Computed values

1. CaPt in P2_13, No. 198: DFT-r2SCAN heat of formation -0.77 eV/atom
2. Ti5Re2O14 in P2_1/c, No. 14: DFT-r2SCAN heat of formation -2.81 eV/atom
3. LaRe4Ge2 in Pnnm: DFT-PBEsol heat of formation -0.20 eV/atom
4. Cr4C3 in Pm-3m, No. 221: DFT-r2SCAN heat of formation 0.17 eV/atom
5. RbGa3O5 in Pna2_1, No. 33: DFT-r2SCAN heat of formation -2.02 eV/atom
6. ThGe2 in Cmcm: DFT-r2SCAN heat of formation -0.65 eV/atom
7. olivine-type LiScSiO4: DFT-HSE06 heat of formation -3.12 eV/atom
8. Ni16CuSn3GePTeSe in I4mm, No. 107: DFT-r2SCAN heat of formation -0.22 eV/atom